Calculations on double perovskite AgCs2F6In with HSE06@PBE yield a theoretical lowest direct band-gap energy E_dir of 3.973 eV.

Calculations on tetragonal O6Pb2SnZr in No. 123 with DFT-PBEsol yield an average volume per atom of 13.9 Å³/atom.

Calculations on B1 calcium monoselenide (under uniaxial strain of +1.5% in the [110] direction, other dimensions fixed) with DFT-PBE yield an average nearest-neighbor distance of 2.981 Å, a minimum first-shell coordination distance d_min of Se of 2.981 Å and a longest Se bond length in the first coordination shell of 3.004 Å.

With PBEsol+D3, we obtain for trigonal AlGaN2 in No. 156 (under uniaxial strain of +2% in the [1-100] direction, other dimensions fixed) a hole effective mass (harmonic mean over directions) of 0.597 m_e.